First-principles data

crystal & method & remark & forward barrier from the local minimum just before the transition state [eV] & reverse barrier from the local minimum just after the transition state [eV] \\
\hline
reaction TiI4* → TiI3* + I* on C54-TiSi2(131) & non-spin-polarized r²SCAN+rVV10//rev-vdW-DF2 in VASP & the same calculation in rev-vdW-DF2 missed its lab check; these minima needn't be the lowest & 0.009 & 0.373 \\
the reaction CHCHO* → CHCO* + H* on Ir(100) & non-spin-polarized r²SCAN+rVV10//rev-vdW-DF2 & the same calculation in rev-vdW-DF2 missed its lab check; these minima needn't be the lowest & 0.108 & 0.812 \\
elementary step CHCCHCC* → CCCHCC* + H* on the ScSi(010) surface & non-spin-polarized r²SCAN+rVV10//rev-vdW-DF2 & the same calculation in rev-vdW-DF2 missed its lab check; these minima needn't be the lowest & 0.994 & 0.198 \\
dissociation of adsorbed CH$_{2}$C(OH)CHCO into adsorbed CH$_{2}$C(O)CHCO and H on Rh(100) & non-spin-polarized r²SCAN+rVV10//rev-vdW-DF2 & the same calculation in rev-vdW-DF2 missed its lab check; these minima needn't be the lowest & 0.496 & 1.154 \\